Computed values

Within DFT (PBE), trigonal Cs3SbAsI9 in P3m1, no. 156 is found to have a formation energy from the elements of -1.00 eV/atom.
Within SevenNet-0+D3(BJ) (machine-learned potential), orthorhombic Na3Cs3O2Br2 in Fmmm, no. 69 is found to have a formation energy from the elements of -1.45 eV/atom.
monoclinic Ni2PdPtSi2Ge2 in Pm, no. 6 was studied in DFT (LDA) (remark: doubtful: it includes the strain energy of another functional's geometry), where its formation energy from the elements equals -0.53 eV/atom.
Within DFT (PBEsol), GaAl4P5 in R3m is found to have a formation energy from the elements of -0.54 eV/atom.